DFT results

Task: estimate the r²SCAN result for monoclinic Si<sub>39</sub>C<sub>41</sub> (#6).
Answer: volume 10 Å³ per atom

Q: What does HSE give for Sr3Ru4O16 (P-4)?
A: The calculated band gap is 0.0 eV.